First-principles data

Task: estimate the HSE06 hybrid DFT result for Fe(Pt) (next to 3 Mg, 5 Pd and 4 Pt) in Mg2Pt3Pd2 (C2/m) (1 in 12).
Answer: DOS within ~0.4 eV of E_F 0.351 states/eV per atom, spin polarisation near the Fermi level -5.88 %, total spin magnetic moment of the cell 4.037 Bohr magnetons and highest spin magnetic moment among all atomic sites 3.590 Bohr magnetons